{"formula": "ScAl3N4", "sg": "Cm", "case": "antisite N on the Al sublattice (NAl), site 2a at 0.49 0 0.49, in the growth that favours it most", "xc": "r2SCAN with HSE06 band edges", "E_form at the VBM (q = +2) [eV]": 3.53, "E_form at the VBM (q = +1) [eV]": 5.36, "E_form at the VBM (q = 0) [eV]": 6.80, "E_form at the VBM (q = -1) [eV]": 9.71, "E_form at the VBM (q = -3) [eV]": 17.20, "E_form at the VBM (q = -4) [eV]": 21.82}
{"formula": "MgS0.889Se0.111", "sg": "F-43m", "case": "substitutionally disordered alloy", "xc": "HSE06", "X-valley bandgap measured from the VBM [eV]": 4.67}
{"formula": "CaNi5Si2", "sg": "Immm", "case": "(103) surface, top layer Si, then 2 Ni", "xc": "r2SCAN", "surface relaxation Δz of the outer Si atoms (relative to the slab center, outward positive) [Å]": -0.02}
{"formula": "monoclinic ZrO2", "sg": "P21/c", "case": "Ga on Zr's site next to Y on Zr's site", "xc": "r2SCAN", "pairing energy (positive if bound) for Ga_Zr⁻¹ + Y_Zr⁻¹ → (Ga_Zr–Y_Zr)⁻² [eV]": 0.04}
{"formula": "La3Pd2CuIn3", "sg": "P-62m", "case": "(11-21) surface, top layer CuIn, then La", "xc": "r2SCAN", "work function Φ [eV]": 3.69}
{"formula": "InAs0.378Sb0.622", "sg": "F-43m", "case": "random alloy", "xc": "r2SCAN+rVV10", "mixing energy per atom (ΔE_mix) [meV/atom]": 15.3, "interaction parameter of mixing Ω_mix [eV per shared site]": 0.130, "crystallographic density Dx [g/cm^3]": 5.67, "volume in excess of the Vegard's law prediction [%]": -0.1}
{"formula": "Y2Rh3Ge5", "sg": "Ibam", "case": "(010) surface, top layer Ge, then Rh", "xc": "r2SCAN", "surface relaxation Δz of the outer Ge atoms (relative to the slab center, outward positive) [Å]": -0.31}
{"formula": "BaCu(PO4)F", "sg": "P212121", "xc": "r2SCAN", "shortest P–O distance [Å]": 1.53, "shortest Cu–F distance [Å]": 1.93, "shortest Cu–O distance [Å]": 1.93, "shortest Ba–F distance [Å]": 2.64}
{"formula": "YAg2CuF8", "sg": "P-1", "case": "(110) surface, top layer F, then F and 2 F", "xc": "r2SCAN", "surface formation energy [J m⁻²]": 0.25}
{"formula": "SrPd2Al9", "sg": "I41/amd", "case": "(101) surface, ending in Sr over 2 Al and, on the other side, ending in 2 Al over 2 Al and 3 Al", "xc": "r2SCAN", "surface energy γ̄ (mean of top and bottom surfaces) [J m⁻²]": 0.84, "tensile surface stress averaged over both faces and all in-plane directions [N/m]": 1.2}
{"formula": "Be2Sn2As3P", "sg": "C2", "case": "(11-1) surface, top layer As, then Sn, from the bulk band edges", "xc": "r2SCAN", "ionisation energy [eV]": 5.18}
{"formula": "WCoP", "sg": "Pnma", "case": "dilute Al impurity", "xc": "r2SCAN", "remark": "it replaces W", "solution energy referenced to the solute chemical potential at saturation [eV]": 0.98, "ΔV [Å³ per solute atom]": -0.7}
{"formula": "Ge2ON2", "sg": "Cmc21", "case": "N-site vacancy (VN), in equilibrium with the phases into which the crystal would decompose", "xc": "r2SCAN with HSE06 band edges", "remark": "further charges may be stable", "E_form at the VBM (q = -3) [eV]": 14.93}
{"formula": "olivine-type Ca2SiS4", "xc": "r2SCAN", "shortest Si–S distance [Å]": 2.11, "shortest Ca–S distance [Å]": 2.77}
{"formula": "C16H15NO3S2", "sg": "P-1", "case": "F replacing O (FO), site 2i at 0.31 0.59 0.28", "xc": "HSE06", "(0/+1) thermodynamic transition level above the valence band edge [eV]": 0.73, "(0/+1) thermodynamic transition level below the conduction band edge [eV]": 2.62, "(−1/0) thermodynamic transition level above the valence band edge [eV]": 0.89, "(−1/0) thermodynamic transition level below the conduction band edge [eV]": 2.45}
{"formula": "cubic Y2O3", "sg": "Ia-3", "case": "Si replacing Y (SiY)", "xc": "HSE06", "(+1/+2) thermodynamic transition level above the valence band edge [eV]": 0.69, "(+1/+2) thermodynamic transition level below the conduction band edge [eV]": 4.97, "(−1/+1) thermodynamic transition level above the valence band edge [eV]": 4.66, "(−1/+1) thermodynamic transition level below the conduction band edge [eV]": 1.00}